Simulation summary

Ag2HgSiSe4 [Pmn21]
functional: HSE
calculated band gap: 1.03 eV

RuGa [Immm]
functional: HSE
calculated band gap: 0.00 eV